Calculated properties

We ran MACE-MPA-0+D3(BJ) (machine-learned potential) on NbTaLiNaO$_{6}$ (R3) (1 + 1 superlattice) and found that its G$_{VRH}$ is 66.50 GPa, its Young's modulus (Voigt–Reuss–Hill average) is 167.4 GPa, its elastic constant C$_{11}$ is 210.0 GPa, its elastic constant C$_{12}$ is 62.62 GPa, its elastic constant C$_{13}$ is 71.92 GPa and its elastic constant C$_{33}$ is 208.0 GPa.
When WMoSi$_{2}$C$_{4}$ (P3m1) (1 + 1 superlattice) is calculated with PET-OMat-S (machine-learned potential), the G$_{VRH}$ is 75.58 GPa, the Young's modulus (Voigt–Reuss–Hill average) is 202.2 GPa and the maximum zone-centre vibrational frequency of the computational cell is 779.7 1/cm.
When NiCo$_{3}$ (Imm2) is calculated with EAM (force field), the G$_{VRH}$ is 68.84 GPa, the Young's modulus (Voigt–Reuss–Hill average) is 183.4 GPa, the maximum zone-centre vibrational frequency of the computational cell is 319.8 1/cm, the isotropic Poisson ratio (VRH) is 0.332, the longitudinal acoustic velocity (polycrystalline average) is 5.575 km/s and the transverse elastic wave velocity in the polycrystal is 2.794 km/s.
We ran MACE-MPA-0 (machine-learned potential) on Ni$_{3}$Co$_{3}$MoW (P3m1) (2 + 2 superlattice) and found that its G$_{VRH}$ is 108.7 GPa and its Young's modulus (Voigt–Reuss–Hill average) is 282.6 GPa.
We ran DFT-r2SCAN on B3 aluminum phosphide and found that its G$_{VRH}$ is 52.01 GPa, its Young's modulus (Voigt–Reuss–Hill average) is 131.1 GPa, its elastic constant C$_{11}$ is 137.9 GPa, its elastic constant C$_{12}$ is 67.45 GPa, its elastic constant C$_{44}$ is 67.57 GPa and its isotropic Poisson ratio (VRH) is 0.260.
When Pt3PdSi2Ge2 (P1) (2 + 2 superlattice) is calculated with PET-OMat-S (machine-learned potential), the G$_{VRH}$ is 50.81 GPa and the Young's modulus (Voigt–Reuss–Hill average) is 136.6 GPa.
When trigonal Cd4TeSSe2 (P3m1) ((1,1) superlattice) is calculated with Stillinger-Weber (force field), the G$_{VRH}$ is 28.32 GPa, the Young's modulus (Voigt–Reuss–Hill average) is 71.66 GPa, the maximum zone-centre vibrational frequency of the computational cell is 351.8 1/cm, the isotropic Poisson ratio (VRH) is 0.265, the longitudinal acoustic velocity (polycrystalline average) is 3.975 km/s and the transverse elastic wave velocity in the polycrystal is 2.246 km/s.
When AlGa$_{3}$Sb$_{2}$As$_{2}$ (Pmm2) (2 + 2 superlattice) is calculated with PET-MAD-S 1.6 (machine-learned potential), the G$_{VRH}$ is 35.06 GPa, the Young's modulus (Voigt–Reuss–Hill average) is 87.33 GPa, the isotropic Poisson ratio (VRH) is 0.245, the calculated Vickers hardness (empirical relation) is 5.294 GPa, the longitudinal acoustic velocity (polycrystalline average) is 4.534 km/s and the transverse elastic wave velocity in the polycrystal is 2.633 km/s.
We ran PET-OMat-S (machine-learned potential) on HfZrNbNiSi4 (Pm) (1 + 1 superlattice) and found that its G$_{VRH}$ is 62.90 GPa, its Young's modulus (Voigt–Reuss–Hill average) is 165.2 GPa, its maximum zone-centre vibrational frequency of the computational cell is 423.7 1/cm, its isotropic Poisson ratio (VRH) is 0.313, its longitudinal acoustic velocity (polycrystalline average) is 5.733 km/s and its transverse elastic wave velocity in the polycrystal is 2.989 km/s.
When SrBaHfSnO6 (P4/mmm) (2 + 2 superlattice) is calculated with MACE-MPA-0 (machine-learned potential), the G$_{VRH}$ is 90.32 GPa, the Young's modulus (Voigt–Reuss–Hill average) is 224.8 GPa, the elastic constant C$_{11}$ is 284.8 GPa, the elastic constant C$_{12}$ is 79.70 GPa, the elastic constant C$_{13}$ is 77.04 GPa and the elastic constant C$_{33}$ is 281.1 GPa.
When TaNbN2 (P-3m1) is calculated with SevenNet-0 (machine-learned potential), the G$_{VRH}$ is 88.66 GPa, the Young's modulus (Voigt–Reuss–Hill average) is 242.6 GPa, the elastic constant C$_{11}$ is 369.3 GPa, the elastic constant C$_{12}$ is 261.8 GPa, the elastic constant C$_{13}$ is 258.2 GPa and the elastic constant C$_{33}$ is 490.0 GPa.
When SnGeSi4 (Pmma) (2 + 2 superlattice) is calculated with GFN1-xTB (tight binding), the G$_{VRH}$ is 32.66 GPa, the Young's modulus (Voigt–Reuss–Hill average) is 85.97 GPa, the isotropic Poisson ratio (VRH) is 0.316, the calculated Vickers hardness (empirical relation) is 4.931 GPa, the longitudinal acoustic velocity (polycrystalline average) is 5.866 km/s and the transverse elastic wave velocity in the polycrystal is 3.042 km/s.
We ran PET-MAD-S 1.6 (machine-learned potential) on BiLi$_{4}$Ag$_{2}$Sb (P4/mmm) (1 + 1 superlattice) and found that its G$_{VRH}$ is 17.06 GPa, its Young's modulus (Voigt–Reuss–Hill average) is 44.53 GPa, its isotropic Poisson ratio (VRH) is 0.305, its longitudinal acoustic velocity (polycrystalline average) is 3.062 km/s, its transverse elastic wave velocity in the polycrystal is 1.622 km/s and its elastic Debye temperature θ$_{D}$ is 204.5 K.
We ran SevenNet-l3i5 (machine-learned potential) on SnSiO$_{4}$ (F$\bar{4}$3m) and found that its G$_{VRH}$ is 21.02 GPa, its Young's modulus (Voigt–Reuss–Hill average) is 58.88 GPa, its elastic constant C$_{11}$ is 112.9 GPa, its elastic constant C$_{12}$ is 91.07 GPa, its elastic constant C$_{44}$ is 32.55 GPa and its maximum zone-centre vibrational frequency of the computational cell is 1042 1/cm.
We ran SevenNet-0 (machine-learned potential) on Ba2NbTiO6 (P4/mmm) and found that its G$_{VRH}$ is 82.07 GPa, its Young's modulus (Voigt–Reuss–Hill average) is 209.7 GPa, its elastic constant C$_{11}$ is 267.5 GPa, its elastic constant C$_{12}$ is 100.7 GPa, its elastic constant C$_{13}$ is 103.4 GPa and its elastic constant C$_{33}$ is 262.5 GPa.
When TiZrS$_{4}$ (P$\bar{3}$m1) is calculated with PBE+D3(BJ), the G$_{VRH}$ is 30.83 GPa, the Young's modulus (Voigt–Reuss–Hill average) is 73.85 GPa, the elastic constant C$_{11}$ is 140.0 GPa, the elastic constant C$_{12}$ is 27.38 GPa, the elastic constant C$_{13}$ is 8.03 GPa and the elastic constant C$_{33}$ is 50.01 GPa.
We ran PET-OMAD-S (machine-learned potential) on PtPdGeSi (Pm) (1 + 1 superlattice) and found that its G$_{VRH}$ is 57.60 GPa, its Young's modulus (Voigt–Reuss–Hill average) is 154.1 GPa and its maximum zone-centre vibrational frequency of the computational cell is 378.1 1/cm.
We ran SevenNet-0 (machine-learned potential) on Cd$_{2}$ZnMgO$_{4}$ (P$\bar{4}$m2) (1 + 1 superlattice) and found that its G$_{VRH}$ is 28.62 GPa, its Young's modulus (Voigt–Reuss–Hill average) is 78.87 GPa, its elastic constant C$_{11}$ is 159.5 GPa, its elastic constant C$_{12}$ is 62.84 GPa, its elastic constant C$_{13}$ is 98.66 GPa and its elastic constant C$_{33}$ is 129.6 GPa.
We ran EAM (force field) on Ni$_{4}$PtPdCo$_{2}$ (P2/m) (1 + 1 superlattice) and found that its G$_{VRH}$ is 63.25 GPa and its Young's modulus (Voigt–Reuss–Hill average) is 170.2 GPa.
We ran SevenNet-0 (machine-learned potential) on AlInYN$_{3}$ (P3m1) and found that its G$_{VRH}$ is 69.37 GPa, its Young's modulus (Voigt–Reuss–Hill average) is 184.6 GPa, its elastic constant C$_{11}$ is 267.1 GPa, its elastic constant C$_{12}$ is 146.2 GPa, its elastic constant C$_{13}$ is 119.0 GPa and its elastic constant C$_{33}$ is 331.8 GPa.
When SnGeS$_{2}$Se$_{2}$ (P3m1) (1 + 1 superlattice) is calculated with PET-MAD-S 1.6+D3(BJ) (machine-learned potential), the G$_{VRH}$ is 19.28 GPa, the Young's modulus (Voigt–Reuss–Hill average) is 49.53 GPa, the elastic constant C$_{11}$ is 116.4 GPa, the elastic constant C$_{12}$ is 49.97 GPa, the elastic constant C$_{13}$ is 13.16 GPa and the elastic constant C$_{33}$ is 35.23 GPa.
We ran PET-OMat-S (machine-learned potential) on GaInSb$_{2}$ (P$\bar{4}$m2) (2 + 2 superlattice) and found that its G$_{VRH}$ is 21.75 GPa, its Young's modulus (Voigt–Reuss–Hill average) is 55.08 GPa, its isotropic Poisson ratio (VRH) is 0.266, its calculated Vickers hardness (empirical relation) is 3.284 GPa, its longitudinal acoustic velocity (polycrystalline average) is 3.571 km/s and its transverse elastic wave velocity in the polycrystal is 2.016 km/s.
We ran MACE-MPA-0 (machine-learned potential) on Ag2CuIn (Pmm2) and found that its G$_{VRH}$ is 20.94 GPa, its Young's modulus (Voigt–Reuss–Hill average) is 57.65 GPa, its isotropic Poisson ratio (VRH) is 0.377, its longitudinal acoustic velocity (polycrystalline average) is 3.386 km/s, its transverse elastic wave velocity in the polycrystal is 1.506 km/s and its elastic Debye temperature θ$_{D}$ is 194.0 K.
We ran PET-OMAD-S (machine-learned potential) on WTaSi$_{2}$C$_{4}$ (P222$_{1}$) (2 + 2 superlattice) and found that its G$_{VRH}$ is 37.82 GPa and its Young's modulus (Voigt–Reuss–Hill average) is 107.2 GPa.
When InBPSb (P3m1) is calculated with PET-MAD-S 1.6 (machine-learned potential), the G$_{VRH}$ is 41.90 GPa, the Young's modulus (Voigt–Reuss–Hill average) is 106.5 GPa, the elastic constant C$_{11}$ is 140.6 GPa, the elastic constant C$_{12}$ is 45.91 GPa, the elastic constant C$_{13}$ is 32.41 GPa and the elastic constant C$_{33}$ is 195.6 GPa.
We ran PET-OMat-S (machine-learned potential) on PdNiTe2Se2 (P2/m) (1 + 1 superlattice) and found that its G$_{VRH}$ is 23.05 GPa, its Young's modulus (Voigt–Reuss–Hill average) is 60.34 GPa and its maximum zone-centre vibrational frequency of the computational cell is 240.6 1/cm.
We ran PET-OMAD-S (machine-learned potential) on WGeSi (I4mm) and found that its G$_{VRH}$ is 153.1 GPa, its Young's modulus (Voigt–Reuss–Hill average) is 365.6 GPa, its elastic constant C$_{11}$ is 361.7 GPa, its elastic constant C$_{12}$ is 119.4 GPa, its elastic constant C$_{13}$ is 96.30 GPa and its elastic constant C$_{33}$ is 451.8 GPa.
When YTaGe2 (Pmc21) is calculated with MACE-MPA-0 (machine-learned potential), the G$_{VRH}$ is 62.76 GPa, the Young's modulus (Voigt–Reuss–Hill average) is 162.3 GPa, the maximum zone-centre vibrational frequency of the computational cell is 241.3 1/cm, the isotropic Poisson ratio (VRH) is 0.293, the longitudinal acoustic velocity (polycrystalline average) is 4.892 km/s and the transverse elastic wave velocity in the polycrystal is 2.648 km/s.
When Cs2Pb2Br3Cl3 (R-3m) (1 + 1 superlattice) is calculated with PET-OMat-S (machine-learned potential), the G$_{VRH}$ is 8.41 GPa and the Young's modulus (Voigt–Reuss–Hill average) is 22.12 GPa.
We ran MACE-MPA-0+D3(BJ) (machine-learned potential) on Li2SrTaNbO7 (I4mm) (1 + 1 superlattice) and found that its G$_{VRH}$ is 72.68 GPa, its Young's modulus (Voigt–Reuss–Hill average) is 181.0 GPa, its maximum zone-centre vibrational frequency of the computational cell is 797.8 1/cm, its isotropic Poisson ratio (VRH) is 0.245, its longitudinal acoustic velocity (polycrystalline average) is 6.204 km/s and its transverse elastic wave velocity in the polycrystal is 3.604 km/s.
We ran PET-MAD-S 1.6 (machine-learned potential) on Ta$_{2}$TiZrSi$_{3}$Ge (Pm) (1 + 1 superlattice) and found that its G$_{VRH}$ is 76.63 GPa, its Young's modulus (Voigt–Reuss–Hill average) is 196.0 GPa, its maximum zone-centre vibrational frequency of the computational cell is 433.2 1/cm, its isotropic Poisson ratio (VRH) is 0.279, its longitudinal acoustic velocity (polycrystalline average) is 5.498 km/s and its transverse elastic wave velocity in the polycrystal is 3.046 km/s.
When Ni$_{3}$Pt$_{3}$CoMn (Pmm2) (1 + 1 superlattice) is calculated with PET-OMat-S (machine-learned potential), the G$_{VRH}$ is 90.26 GPa, the Young's modulus (Voigt–Reuss–Hill average) is 230.7 GPa and the maximum zone-centre vibrational frequency of the computational cell is 238.5 1/cm.